* Si₃N₄ on polar GaN surfaces, N atom (bonded to 3 Si at 1.74 to 1.87 Å; 3.5 Å from the defect's centre; 3.7 Å into the amorphous Si3N4 from the interface at the Ga face (0001) of GaN) at an N vacancy (charge -1; 5.3 Å into the amorphous Si3N4 from the interface at the N face (000-1) of GaN) in a stack: HSE06 ΔSCF (remark: atoms' shifts narrowly missed their lab check; one small model of the interface; includes this model's interface dipole) N 1s core-level shift (CLS) from the mean binding energy inside the GaN in the absence of the defect -0.47 eV
* singly H-occupied O vacancy in amorphous In₂O₃ (150-atom supercells), averaged across sites: r²SCAN + transition-state theory (remark: a learned potential made the glass; not checked against measurements; only 5 of 12 sites gave a value; in r2SCAN it would probably ionise first at some sites) order of magnitude (log10) of the per-second rate of the lowest-barrier hop from H on metal to hydroxyl at 100 °C, charge +1 1.0, order of magnitude (log10) of the per-second rate of the lowest-barrier hop from H on metal to hydroxyl at 250 °C, charge +1 4.5, order of magnitude (log10) of the per-second rate of the lowest-barrier hop from H on metal to hydroxyl at 400 °C, charge +1 6.6
* initially bare Rh(111), after adsorbing 16.1 F per nm², reaction F(g) → F(surface), 0.75 nm² cell: rev-vdW-DF2//r²SCAN+rVV10 (remark: r2SCAN+rVV10 missed its lab check; a rebuilt layer, which a real surface needn't reach; r2SCAN+rVV10's magnetism here may be an artefact) integral reaction energy at this coverage, averaged from zero coverage -3.36 eV
* transition state of the gas-phase ligand exchange Ti(CH3CH(CH3)O)4 + SiH2Cl2 → Ti(CH3CH(CH3)O)3Cl + SiH2ClOCH(CH3)2, singlet PES: ωB97X-D3(BJ) interatomic distance R(Si-O) of the incipient bond 1.83 Å, Mayer bond order of the incipient Si···O bond 0.69
* MgZnO₂ (Pmc21) with 12.5% of the Mg sites occupied by Al (2.6×10²¹ cm⁻³), ordered alloy, neutral dopants in a periodic supercell, undoped r2SCAN lattice parameters: DFT-r2SCAN (remark: not checked against measurements) average relative lattice constant change expected on relaxing the supercell 0.054 %, fractional change in lattice parameter a upon cell relaxation -0.217 %, relaxed-cell strain along b -0.107 %, stress-free strain along c 0.487 %, fractional lattice constant change divided by dopant number density 0.20 Å³, calculated shift in band-gap energy when only the dopants' lattice strain is included -0.015 eV
* Si vacancy with added 4 H near the interface of SiO2 on 4H-SiC(11-20), Δz = 2.3 Å into 4H-SiC from interface 1: DFT-HSE06 (remark: one site in one model; not checked against measurements) binding energy (positive if bound) relative to 4 free H atoms (Fermi level at the CBM of 4H-SiC) 13.81 eV
* outward diffusion of B at the Si-terminated NbSi2(10-12) surface, 1.0 B atoms/nm², from its most stable site 2.15 to 4.3 Å deep to that up to 2.15 Å deep: r²SCAN+rVV10 on rescaled rev-vdW-DF2 geometries (remark: not checked against measurements; the saddle leads to a state with a displaced host atom) overall energy barrier without zero-point correction 1.41 eV
* 2-atom Nb cluster on the bare (001) surface of tetragonal, β-Mo₂N-type W₂N, lowest-energy structure found, unreacted with the surface: RPBE (remark: the same calculation in r2SCAN+rVV10 missed its lab check; rests on an intact structure that is metastable against reacting with the surface; the surface is metastable, as it has a lower form) cluster binding energy per atom vs. separated adatoms on the surface (positive = bound) 0.26 eV, reaction energy for cluster(N) → cluster(N−1) + isolated adatom, all adsorbed 0.52 eV, energy per atom relative to the bulk metal 1.08 eV, cohesive energy per atom of the adsorbed cluster, including its bonding to the surface, vs. free atoms (positive = bound) 5.30 eV